r²SCAN+D4 run on Bi2NbHf (space group Amm2, orthorhombic) finished: volume = 23 Å³ per atom
HSE06 run on Al3YO6 (space group C2/m, monoclinic) finished: calculated least direct gap = 6.78 eV, calculated band gap with spin-orbit coupling = 6.73 eV
r²SCAN+rVV10 run on NaCl-type PrAs (remark: 4f moments left out) finished: net magnetic moment = 0.0 μB per atom
r²SCAN+U run on W3TeO12 (space group R-3) finished: bulk modulus = 70 GPa
Boltzmann equation in r²SCAN+rVV10 run on BaGe2Te5 (space group I-42d, tetragonal), temperature: 300 finished: mean lattice thermal conductivity in r2SCAN with dispersion forces at 300 K = 0.20 W/(m K), lattice thermal conductivity in its worst direction at 300 K by the Boltzmann equation in r2SCAN = 0.18 W/(m K), ratio of the best direction's lattice thermal conductivity to the worst's at 300 K by the Boltzmann equation in r2SCAN = 1.23, mean width of the phonons, as a share of their frequency, at 300 K by the Boltzmann equation in r2SCAN = 5.94 %, share of the lattice thermal conductivity that is tunnelling between modes at 300 K by the Boltzmann equation in r2SCAN = 65.81 %
Boltzmann equation in r²SCAN, with Be's mass set to 37.2 run on ordered BeSe0.5S0.5 (space group P-4m2, tetragonal), temperature: 300, mass of: Be, mass: 37.2 finished: mean lattice thermal conductivity at 300 K by the Boltzmann equation in r2SCAN, with one element's mass changed = 41.90 W/(m K), lattice thermal conductivity in its best direction at 300 K by the Boltzmann equation in r2SCAN, with one element's mass changed = 44.90 W/(m K), lattice thermal conductivity in its worst direction at 300 K by the Boltzmann equation in r2SCAN, with one element's mass changed = 35.90 W/(m K), ratio of the best direction's lattice thermal conductivity to the worst's at 300 K by the Boltzmann equation in r2SCAN, with one element's mass changed = 1.25, mean lattice thermal conductivity with one isotope of each element at 300 K by the Boltzmann equation in r2SCAN, with one element's mass changed = 44.59 W/(m K), mean width of the phonons, as a share of their frequency, at 300 K by the Boltzmann equation in r2SCAN, with one element's mass changed = 0.43 %
r2SCAN run on InGaAsP (space group Pmm2) finished: density = 4.99 g/cm³, energy above competing phases = 54 meV/atom, cohesive energy = 3.27 eV/atom
r2SCAN run on ZnCo2O4 (space group Fd-3m), (311) surface, no spin (remark: may be polar) finished: surface energy = 2.1 J/m²